Simulation summary

With GGA-PBEsol, we obtain for tetragonal Zr2Sn2FeNi (space group P4212) a density ρ of 8.530 g/cm³, an avg. NN distance r_NN of 2.571 angstrom, a length of lattice vector a of 6.498 angstrom, a c-axis lattice parameter of 4.927 angstrom and a mean nearest-neighbor distance d_NN(Ni) of 2.304 angstrom.

Calculations on monoclinic MnCr3Co4Ge4 (space group C2/m) with r2SCAN meta-GGA yield a density ρ of 8.068 g/cm³, an avg. NN distance r_NN of 2.444 angstrom, a length of lattice vector a of 12.77 angstrom, a lattice parameter b of 4.051 angstrom, a c-axis lattice parameter of 7.025 angstrom and a β (conventional cell) of 123.4 °.